First-principles data

We ran r2SCAN+rVV10 on La2Sb4Zn(112) (space group P-4m2, No. 115) and found that its work function Φ is 4.1 eV.
We ran r2SCAN on N2TaY(110) (space group Pnma, No. 62) and found that its surface energy is 1.8 J m⁻².